## 4H-SiC (space group P63mc), C on Si's site next to interstitial F, on the hexagonal site of Si, net spin 1 μB at charge 0 and 0 μB at charge -1, in a metastable form at charge -1
HSE06 results
remark: one charge is never the lowest (negative U); the pair isn't bound at some charges; such values missed their lab check
Franck–Condon energy E_FC in final charge state 0, from the ground-state geometry of initial charge state -1: 0.92 eV
S_HR in charge state 0, from the geometry of charge state -1: 21
energy of the effective phonon mode at charge 0, 1D configuration coordinate for the 0/-1 transition: 41 meV
Franck–Condon energy E_FC in final charge state -1, from the ground-state geometry of initial charge state 0: 0.51 eV
S_HR in charge state -1, from the geometry of charge state 0: 12
energy of the effective phonon mode at charge -1, 1D configuration coordinate for the 0/-1 transition: 36 meV